Simulation summary

Crystal, Space group, Method, Volume [Å³ per atom]
Ni6GaTe2, I4mm, r²SCAN, 14